DFT results

r²SCAN run on La4PPdS2 (P2/m) finished: compression modulus = 75 GPa
PBEsol run on C2Hf8N3 (C2/m) finished: compression modulus = 203 GPa
PBEsol run on Ag2Nb3 (I4/mmm) finished: compression modulus = 163 GPa
SevenNet-0 (machine-learned potential) run on CoNi2PdSi4 (Pm) finished: compression modulus = 160 GPa
SevenNet-l3i5 (machine-learned potential) run on Ba2S3Y (C2/m) finished: compression modulus = 49 GPa
PET-OMAD-S (machine-learned potential) run on Al5AsTe4 (Immm) finished: compression modulus = 58 GPa
PET-OMAD-S (machine-learned potential) run on Mg2Pd3Sn (C2/m) finished: compression modulus = 111 GPa
PET-OMAD-S+D3(BJ) (machine-learned potential) run on AlIn5Sb6 (P31m) finished: compression modulus = 48 GPa
PET-OMat-S (machine-learned potential) run on Ge5SSe3Te (R3m) finished: compression modulus = 34 GPa
MACE-MPA-0+D3(BJ) (machine-learned potential) run on CrITe2 (C2/m) (remark: doubtful: it relaxed to a cell whose proportions differ from the given one's by over 8%) finished: compression modulus = 24 GPa
MACE-MPA-0 (machine-learned potential) run on Al2SSi (I-42d) finished: compression modulus = 78 GPa
rVV10 run on S8Sn3Ta (C2/m) finished: compression modulus = 36 GPa
PET-OMat-S (machine-learned potential) run on AlInSrTe4 (P4/nbm) finished: compression modulus = 21 GPa
rVV10 run on HNbSe2 (R3m) finished: compression modulus = 53 GPa
r²SCAN run on Rh2ScSn (P4/mmm) finished: compression modulus = 167 GPa
PET-OMat-S+D3(BJ) (machine-learned potential) run on SbScSe2Te (Cm) finished: compression modulus = 37 GPa